Computed values

According to DD-PBE0, an O vacancy holding one H in amorphous In-Ga-Zn oxide (In:Ga:Zn = 2:3:1) (mean over sites) (remark: a learned potential made the glass; not checked against measurements; some of its traps are shallow in r2SCAN, and may ionise in a larger cell) has a transition level below conduction band (+1/-1) of -0.18 eV and a transition level below conduction band (+1/-1, after any downhill hop at each charge) of -0.25 eV.

At the DFT (r2SCAN) level, an O atom (bonded to 1 In, 1 Ga and 2 Zn; 3.44 Å from the defect) at an O vacancy holding one H (charge -1; as H on metal; the missing O was bonded to 1 In, 1 Ga and 1 Zn; nearest metals Ga at 1.8 Å, Zn at 2.1 Å, In at 2.6 Å, Zn at 2.7 Å and Zn at 3.3 Å) in InGaZnO4 in the amorphous phase (remark: not checked against measurements; a learned potential made the glass; it may ionize in a larger cell; metals trap two of the electrons, and in HSE06 such forms are almost never as stable as charge +1; includes a lasting rearrangement of the glass; without the cell's charged background, about 0.2 eV higher per unit of positive charge; with the core hole its sign may differ) shows an initial-state O 1s binding-energy shift (relative to its element's mean in the defect-free film) of 0.24 eV and an initial-state O 1s binding-energy shift (relative to the same atom without the defect) of -0.02 eV.

At the LAK on r2SCAN geometries level, an In atom (bonded to 5 O at 2.05 to 2.25 Å) in amorphous InGaZnO_x (In/Ga/Zn molar ratio 1/3/2) (defect-free quenched configuration #3) (remark: such values missed their lab check, which had only other elements; a learned potential made the glass) shows a quadrupole coupling C_Q of ¹¹⁵In of -228 MHz.

At the transition-state theory on optB88-vdW//r2SCAN+rVV10 level, bis(cyclopentadienyl)ruthenium adsorbed on a full inhibitor layer of butanethiol (bound by BuSH → C4H9S* + ½ H2; 5.7 per nm²), less one molecule per cell, on clean (0001) facet of Ru (cell footprint 1.57 nm², gas pressure set to 10 Pa) (remark: not checked against measurements; with estimated vibrations) shows a log10 of the equilibrium fractional coverage by the intact molecule, ignoring reactions (250 °C) of -6.7.

According to rev-vdW-DF2, TiHNCl adsorbed on TiN(100) exposing both N and Ti atoms has a Ti-H bond length within the adsorbate of 1.87 Å and a Ti-N bond length within the adsorbate of 1.72 Å.

At the r2SCAN + Boltzmann transport with electron-phonon scattering level, Heusler Au2ZrIn (remark: this method missed its lab check) shows a phonon-limited resistivity at 295 K of 24.4 μΩ cm and an electron mean free path at 295 K, as ρλ over the phonon-limited resistivity of 5.96 nm.

At the DFT (r2SCAN) level, O in an interstitial position in Ni2Al3 (space group P-3m1) (remark: not checked against measurements) shows a formation energy relative to that of O's most stable site (extreme Ni-rich limit, where a native defect costs no energy) of 0.44 eV, a formation energy relative to that of O's most stable site (extreme Al-rich limit, where a native defect costs no energy) of 1.43 eV and a formation energy relative to that of O's most stable site (chemical potentials midway between their two extremes) of 0.94 eV.

At the HSE06 ΔSCF on r2SCAN+rVV10 geometries level, a C atom (bonded to 2 O and C) of intact adsorbed acetic acid on fluorinated (-111) facet of m-HfO2 (θ_F = 18.3 nm⁻²) (adsorption density 0.76 nm⁻²) (remark: its lab check passed, but had no case like this; the surface is metastable, as it has a lower form; a bond of the surface opens; less sure, as electrons probably drifted into a level that the hole pulls down) shows a core-level C 1s binding energy (from the vacuum level of the adsorbate-free surface, calibrated to one measured line) of 296.69 eV.